Calculated properties

Hf6Cd4Tl2N3 in #12; DFT-r2SCAN; heat of formation -0.8 eV atom⁻¹
TiAs (titanium arsenide) in #194, (10-10) surface; DFT-r2SCAN; work function 4.4 eV
PdSiSe3 in #90; rev-vdW-DF2; crystallographic density Dx 5.17 g cm⁻³; energy relative to competing phases 53 meV atom⁻¹
K2AgSbS3 in #198; r²SCAN+rVV10; heat of formation -0.8 eV atom⁻¹